GGA-PBEsol run on Zr₂ZnSi₂ (C2/c) finished: formation energy per atom = -0.81 eV atom⁻¹
LDA run on Sc₂SbTe (P4/mmm) finished: formation energy per atom = -1.19 eV atom⁻¹
SG4 run on Mg₃ZnS₂Se₂ (C2) (remark: doubtful: it includes the strain energy of another functional's geometry) finished: formation energy per atom = -1.08 eV atom⁻¹
HSE run on BaZn₂O₃ (Immm) finished: formation energy per atom = -1.88 eV atom⁻¹
LDA run on NbIr (P4/mmm) finished: formation energy per atom = -0.55 eV atom⁻¹
r²SCAN run on Mg₂Ir₃Zn₃ (Amm2) finished: formation energy per atom = -0.30 eV atom⁻¹
rVV10 run on Zr2TeSe (Imma) finished: formation energy per atom = -0.97 eV atom⁻¹
r²SCAN run on BaNa₂La (P4/mmm) finished: formation energy per atom = 0.21 eV atom⁻¹
MS-B86bl run on anti-CdI2-type dititanium oxide (P-3m1) finished: formation energy per atom = -1.76 eV atom⁻¹
MACE-MPA-0 (machine-learned potential) run on Ba3Au2Cu2As4 (P-3m1) finished: formation energy per atom = -0.67 eV atom⁻¹
GGA-PBEsol run on Mg₅PdGa (P4/mmm) finished: formation energy per atom = -0.27 eV atom⁻¹
LDA run on AlB2-type calcium disilicide (P6/mmm) finished: formation energy per atom = -0.39 eV atom⁻¹; vs experimental value: CaSi2 (R-3m): formation enthalpy -151.04 kJ/mol
rMS-RPBEl run on hafnium disilicide (HfSi₂) (P6₂22) finished: formation energy per atom = -0.46 eV atom⁻¹
GGA-PBEsol run on CrAg₃Te₄ (P-43m) finished: formation energy per atom = 0.05 eV atom⁻¹
GGA-PBEsol run on Al4Si4As3P (Cm) finished: formation energy per atom = -0.25 eV atom⁻¹
GGA-PBEsol run on BaCaB₂O₅ (C2) finished: formation energy per atom = -2.81 eV atom⁻¹
GGA-PBEsol run on HgCd₄Se₄Te (Imm2) finished: formation energy per atom = -0.45 eV atom⁻¹
MS-PBEl run on SrGaAlTe4 (P4/nbm) finished: formation energy per atom = -0.85 eV atom⁻¹
r²SCAN run on Zr₂NiSn (P2₁/m) finished: formation energy per atom = -0.48 eV atom⁻¹
HSE run on SrAsH (P2₁/m) finished: formation energy per atom = -0.81 eV atom⁻¹
GGA-PBEsol run on Co₂NiGe₂ (R3m) finished: formation energy per atom = -0.15 eV atom⁻¹
LDA run on Sr₂ScPO₆ (Fm-3m) (remark: doubtful: it includes the strain energy of another functional's geometry) finished: formation energy per atom = -3.28 eV atom⁻¹
r²SCAN run on Mg₆IrRh₂ (P-3m1) finished: formation energy per atom = -0.34 eV atom⁻¹
SevenNet-l3i5+D3(BJ) (machine-learned potential) run on KGeF3 (P21/m) finished: formation energy per atom = -2.55 eV atom⁻¹
rSCAN run on MgNbSb (P4/nmm) finished: formation energy per atom = -0.35 eV atom⁻¹
r²SCAN run on CdSn₃Te₄ (P4/mmm) finished: formation energy per atom = -0.29 eV atom⁻¹
GGA-PBEsol run on Hg2Zn3S3Te2 (Cm) finished: formation energy per atom = -0.43 eV atom⁻¹
MACE-MPA-0 (machine-learned potential) run on Au₂CuSn (Pm) finished: formation energy per atom = 0.00 eV atom⁻¹
r²SCAN run on Mg₂Cd₅Se₂Te₅ (R3m) finished: formation energy per atom = -0.77 eV atom⁻¹
LDA run on CoPt₅Ni₂ (I4/mmm) (remark: doubtful: it includes the strain energy of another functional's geometry) finished: formation energy per atom = -0.01 eV atom⁻¹
SCAN+rVV10 run on MgPbS₂ (P6₃mc) finished: formation energy per atom = -1.06 eV atom⁻¹
r2SCAN+D3(BJ) run on Te₄As₃PSe₂ (Cm) finished: formation energy per atom = 0.00 eV atom⁻¹